Simulation summary

MgHg2Zn3Te6 (Pmm2) by DFT (LDA) → electron band mass 0.04 m0